| crystal | space group | case | method | remark | result |
|---|---|---|---|---|---|
| MgZn3S4 | Pm-3m | at 7.5 GPa | DFT-LDA | doubtful | N(E) within ~0.2 eV of EF 0.104 states/eV per atom |
| Zr2FeAu3 | R-3m | - | optB88-vdW | doubtful | N(E) within ~0.2 eV of EF 1.117 states/eV per atom |
| PtNi3 | Pmmm | uniaxial strain ∥ [010]: +2.4% | GGA-PBEsol | - | N(E) within ~0.2 eV of EF 1.571 states/eV per atom; spin polarization around the Fermi energy -71.94 %; largest local magnetic moment (spin contribution) 0.728 Bohr magnetons; strain energy 3.171 meV per atom; uniaxial stress σ (positive in tension) 4.002 GPa |
| TaTi3Si3Ge | Pm | - | AM05 | - | N(E) within ~0.2 eV of EF 0.599 states/eV per atom |
| TiPtSe4 | P2/m | in the unit cell of NbPtSe4 | rVV10 | doubtful | N(E) within ~0.2 eV of EF 0.271 states/eV per atom |
| Mg6InSn | P4/mmm | - | DFT-LDA | - | N(E) within ~0.2 eV of EF 0.418 states/eV per atom |
| HfWN2 | P-6m2 | - | GGA-PBE | - | N(E) within ~0.2 eV of EF 0.174 states/eV per atom; Fermi-surface average of vF 2.661 10⁵ m/s |
| CoCu3 | R-3m | - | GGA-PBE | - | N(E) within ~0.2 eV of EF 0.677 states/eV per atom; Fermi-surface average of vF 4.318 10⁵ m/s; spin polarization around the Fermi energy -52.61 %; largest local magnetic moment (spin contribution) 1.723 Bohr magnetons |